r²SCAN-D4//ωB97X-D3(BJ) gives gaseous CoS (name: cobalt monosulfide) (remark: not checked against measurements; a ground state's spin is unsure) an EA_ad of 1.65 eV and a VDE of the anion of 1.74 eV. r²SCAN-D4//ωB97X-D3(BJ) gives gaseous MoCl2(NCMe)2 (name: bis(acetonitrile)dichloromolybdenum) (remark: not checked against measurements; a ground state's spin is unsure; the ion is at best metastable) an EA_ad of 0.70 eV and a VDE of the anion of 0.71 eV.